First-principles data

r²SCAN gives triclinic CuPtF₆ (P1̄) (remark: has imaginary modes) a frequency of the most unstable phonon mode of -36 cm^-1, a phonon cut-off frequency ν_max of 630 cm^-1 and a highest Γ-point LO phonon wavenumber of 629 cm^-1. r²SCAN gives monoclinic Ca₄O₃F₂ (C2/m) (at 600 K) a heat-carrier mean free path (median) of 9.5 nm, a median velocity of the phonons responsible for heat conduction of 3.4 km s⁻¹ and a median lifetime of heat-carrying phonons of 2.4 ps. r²SCAN predicts that Ag6PtF12 (R-3) has a root-mean-square displacement of Ag along one axis at 298 K of 0.140 Å, a root-mean-square displacement of Pt along one axis at 298 K of 0.112 Å and a root-mean-square displacement of F along one axis at 298 K of 0.171 Å. r²SCAN gives rhombohedral Nd(HCO₂)₃ (R3m) a main Raman peak position of 3039 cm^-1, a percentage contribution of the strongest mode to the total integrated Raman intensity of 24, a Raman scattering efficiency S of the strongest mode of 91 ×10⁻⁹ per cm per sr, a total Raman scattering efficiency S of 390 ×10⁻⁹ per cm per sr and a Tr(ε∞)/3 of 2.93.